At the DFT (r2SCAN) level, an In atom (bonded to 5 O; to 6 O without the defect; 2.41 Å from the defect) at an O vacancy holding one H (charge +1; as H on metal; the missing O was bonded to 2 In and 1 Ga; nearest metals Ga at 1.9 Å, In at 2.0 Å, In at 2.4 Å, Ga at 3.3 Å and Zn at 3.4 Å) in InGaZnO4 quenched into the amorphous state at 3 K ps⁻¹ (remark: not checked against measurements; a learned potential made the glass; without the cell's charged background, about 0.2 eV higher per unit of positive charge; with the core hole its sign may differ) shows an initial-state chemical shift of the In 1s binding energy from its mean in the defect-free film of 0.35 eV and an initial-state In 1s core-level binding energy shift relative to the same atom in the defect-free structure of 0.36 eV.